When Ge(100)-(2×1) passivated with one Cl per dimer atom, in which 3.1 Cl/nm² have been swapped for F (1.28 nm² cell) is calculated with r2SCAN+rVV10 (remark: from a provisional projection), the mean ICOHP of the intact Ge–Ge back bonds before modification, for surface Ge bonded to 1 F of the added atoms is -4.98 eV and the average back-bond ICOHP to Ge after surface modification (unbroken bonds, surface Ge with 1 added F) is -5.09 eV.